Calculated properties

amorphous indium-zinc oxide (1:3 In:Zn), O atom (neighbours Zn at 1.98 Å (which has 3 O), Zn at 1.98 Å (4 O), Zn at 2.00 Å (4 O), In at 2.13 Å (6 O); 3.24 Å from the defect) at interstitial H (charge -1; as H on metal; nearest metals Zn at 1.6 Å, Zn at 1.7 Å, Zn at 2.6 Å, Zn at 2.6 Å and Zn at 2.8 Å) by HSE06 on r²SCAN geometries (remark: such values missed their lab check; a learned potential made the glass; usually not the lowest form at this charge; includes a lasting rearrangement of the glass) → quadrupole coupling C_Q of ¹⁷O -1.53 MHz, field-gradient asymmetry η 0.72
(111) face of bare copper, ordered monolayer of the phosphonic acid C8H19O3P (R-PO(OH)2 → RPO3* + H2, R = octyl), 2-molecule cell, 5.21 molecules/nm² by r²SCAN+rVV10 on rev-vdW-DF2 geometries (remark: not checked against measurements; includes a rearrangement of the surface) → reaction energy per molecule (from the uncoated surface and the gas, negative if favourable) -1.39 eV
gas-phase electron-impact dissociative ionization CoBr(CO)2 + e⁻ → Br⁺ + Co(CO)2 + 2e⁻ by PBE0-D3(BJ)//ωB97X-D3(BJ) (remark: not checked against measurements; the double hybrid and the other functionals disagree) → thermochemical threshold energy at 0 K 15.15 eV
carbon incorporated substitutionally at one lattice site 3.4 Å into ferromagnetic nickel from its (100) surface, carbon relaxes away from the ideal site by rev-vdW-DF2 → height of C above the clean surface's top atoms -3.43 Å, displacement of C from the lattice site 1.63 Å, distance from C to the nearest Ni 1.82 Å, Bader charge of C -0.60 e, change in the slab's magnetic moment -2.9 μB, largest displacement of a host atom 0.09 Å
gas-phase reaction InH2(SH) → InH2 + SH by PBE0-D3(BJ) (remark: not checked against measurements) → bond dissociation enthalpy at 298 K 327.9 kJ/mol, reaction entropy at 298 K and 1 bar 139 J/(mol K)
TiHBr3 adsorbed on the Al-terminated Al3Ti(110) surface by r²SCAN+rVV10//rev-vdW-DF2 (remark: the same calculation in rev-vdW-DF2 missed its lab check) → formation energy (against Ti(s), HBr(g) and H2(g)) -6.35 eV
AlCl3F(a) → AlCl2F(a) + Cl(a) on the Al-terminated (100) face of RuAl by r²SCAN+rVV10//rev-vdW-DF2 (remark: this method puts whole depositions too far uphill) → reaction energy (each species adsorbed separately) 0.13 eV
the gas-phase dissociation AsCl2(NHMe)⁺ → AsCl2 + NHMe⁺ (rearranged) by ωB97M-V//ωB97X-D3(BJ) (remark: not checked against measurements; the ion is at best metastable) → dissociation energy at 0 K -0.25 eV
amorphous InGaZnO4 (cooled at 3 K/ps), Ga atom (bonded to 5 O; 3.71 Å from the defect) at an O vacancy (charge +2; the missing O was bonded to 2 Ga and 1 Zn; nearest metals Ga at 1.9 Å, Ga at 2.0 Å, Zn at 2.7 Å, Zn at 2.8 Å and Zn at 3.2 Å) by r²SCAN (remark: not checked against measurements; a learned potential made the glass; without the cell's charged background, about 0.2 eV higher per unit of positive charge; with the core hole its sign may differ) → initial-state Ga 1s binding-energy shift (relative to its element's mean in the defect-free film) 0.33 eV, initial-state Ga 1s binding-energy shift (relative to the same atom without the defect) 0.01 eV
amorphous indium-gallium oxide (3:1 In:Ga), O atom (bonded to 2 In and 1 Ga; 3.68 Å from the defect) at interstitial H (charge -1; as a hydroxyl; nearest metals In at 2.6 Å, In at 2.6 Å, In at 2.6 Å, In at 2.8 Å and In at 3.1 Å) by LAK on r²SCAN geometries (remark: such values missed their lab check; a learned potential made the glass; it may ionize in a larger cell; metals trap two of the electrons, and in HSE06 such forms are almost never as stable as charge +1; includes a lasting rearrangement of the glass) → quadrupole coupling C_Q of ¹⁷O 4.42 MHz
gas-phase atomization of HCl to Cl + H by CCSD(T)//ωB97X-D3(BJ) (remark: not checked against measurements) → bond dissociation energy at 0 K 4.36 eV
F at the Σ3 (112)[1-10] symmetric tilt grain boundary (coherent twin) in bcc Mo, interstitial, 8.22 solute atoms per nm² by PBEsol + Landauer transport (remark: the same calculation in r2SCAN missed its lab check on pure metals' clean boundaries; the solute changed the boundary's structure) → specific resistance added to the clean boundary's 0.76 fΩ m², specific resistance 1.40 fΩ m², mean electron reflection probability 63.5 %, Landauer conductance per area 0.4528 ×10¹⁵ S/m²
isolated neutral Si–I atom pair, lowest electronic state found, positive when I carries the partial positive charge by scalar-relativistic r²SCAN → dipole moment (1.2 Å apart) 3.00 D, dipole moment (1.3 Å apart) 2.84 D, dipole moment (1.4 Å apart) 2.76 D, dipole moment (1.5 Å apart) 2.72 D, dipole moment (1.6 Å apart) 2.65 D, dipole moment (1.8 Å apart) 2.30 D
polar orthorhombic (Pca21) ZrO2 with Si on 6.25% of the cation sites, (001) film, biaxial strain ε = -1%, one Zr30Si2O64 quasirandom cell, lowest-lying unconstrained +P to −P path found, 32 f.u. by HSE06 on r²SCAN+rVV10 geometries (remark: not checked against measurements; the path passes a structure below both polar states) → switching barrier 5.9 meV per formula unit
the gas-phase ion-pair formation e⁻ + Pt(OH)2 → Pt(OH)⁺ + OH⁻ + e⁻ by ωB97M-V//ωB97X-D3(BJ) (remark: not checked against measurements; a ground state's spin is unsure) → thermochemical threshold energy at 0 K 10.86 eV
an isolated pair of neutral F and Si atoms, lowest electronic state found, spin-unrestricted by scalar-relativistic r²SCAN → net number of unpaired spins (0.8 Å apart) 1, net number of unpaired spins (0.9 Å apart) 1, net number of unpaired spins (1 Å apart) 1, net number of unpaired spins (1.1 Å apart) 1, net number of unpaired spins (1.2 Å apart) 1, net number of unpaired spins (1.3 Å apart) 1